compound; symmetry; functional; result
Ca2OBr2; Pnma; r²SCAN; "shear modulus μ 12 GPa; Young's modulus E 32 GPa"
BaIr2Be2; No. 70; r²SCAN; "shear modulus μ 35 GPa; Young's modulus E 95 GPa"
MgAs4; No. 92; r²SCAN; "shear modulus μ 31 GPa; Young's modulus E 76 GPa"
Ca2GaON; P4/nmm; r²SCAN; "shear modulus μ 67 GPa; Young's modulus E 163 GPa"
SnAs2; No. 12; r²SCAN; "shear modulus μ 20 GPa; Young's modulus E 50 GPa"
CaMg2Bi2; No. 164; r²SCAN; "shear modulus μ 26 GPa; Young's modulus E 64 GPa"
CsKPdC2; P41212; r²SCAN; "shear modulus μ 13 GPa; Young's modulus E 34 GPa"
Mg2OSe; No. 59; r²SCAN; "shear modulus μ 55 GPa; Young's modulus E 138 GPa"
BaMgBe4; No. 191; GGA-PBEsol; "shear modulus μ 33 GPa; Young's modulus E 81 GPa"
Fe2Se3S; No. 4; r²SCAN+rVV10; "shear modulus μ 110 GPa; Young's modulus E 261 GPa"
Ga13O6Se9; No. 5; r²SCAN; "shear modulus μ 16 GPa; Young's modulus E 40 GPa"
Lu6RhN4; I4/mmm; r²SCAN; "shear modulus μ 97 GPa; Young's modulus E 238 GPa"
V6IrSi; No. 210; r²SCAN; "shear modulus μ 119 GPa; Young's modulus E 305 GPa"
Sr2LaV2O7; I4/mmm; r²SCAN; "shear modulus μ 85 GPa; Young's modulus E 218 GPa"
K8NbMo7O24; No. 221; r²SCAN; "shear modulus μ 128 GPa; Young's modulus E 319 GPa"
LiOsPt; No. 156; r²SCAN; "shear modulus μ 83 GPa; Young's modulus E 215 GPa"
CaFe3NiP12; No. 148; r²SCAN; "shear modulus μ 132 GPa; Young's modulus E 309 GPa"
1T-ZrTe2; P-3m1; r²SCAN+D4; "shear modulus μ 18 GPa; Young's modulus E 43 GPa"
VO2F; No. 9; r²SCAN+U; "shear modulus μ 43 GPa; Young's modulus E 88 GPa"
Ti2TaO3; No. 174; r²SCAN; "shear modulus μ 109 GPa; Young's modulus E 283 GPa"
NaSc4B4O2N; No. 164; r²SCAN; "shear modulus μ 130 GPa; Young's modulus E 307 GPa"
Li2NiSnO4; P4122; r²SCAN+U; "shear modulus μ 64 GPa; Young's modulus E 162 GPa"
CrMnSi4; No. 180; r²SCAN; "shear modulus μ 143 GPa; Young's modulus E 347 GPa"
PdAu2Be3; No. 99; r²SCAN; "shear modulus μ 48 GPa; Young's modulus E 129 GPa"
SnGeSi4; No. 164; r²SCAN; "shear modulus μ 55 GPa; Young's modulus E 133 GPa"
Na3LiPd2H12; No. 115; r²SCAN+rVV10; "shear modulus μ 17 GPa; Young's modulus E 42 GPa"
La4Al4Ge6Si12O13; No. 71; r²SCAN; "shear modulus μ 80 GPa; Young's modulus E 195 GPa"
Ga4SnTe9; No. 75; r²SCAN+rVV10; "shear modulus μ 19 GPa; Young's modulus E 46 GPa"
BaSrCeO4; No. 26; r²SCAN; "shear modulus μ 43 GPa; Young's modulus E 112 GPa"
InS; No. 71; r²SCAN; "shear modulus μ 20 GPa; Young's modulus E 52 GPa"
CsIn2SbAs; Pmmn; r²SCAN+rVV10; shear modulus μ 12 GPa
Lu3HfN4; Pm-3m; r²SCAN; "shear modulus μ 170 GPa; Young's modulus E 403 GPa"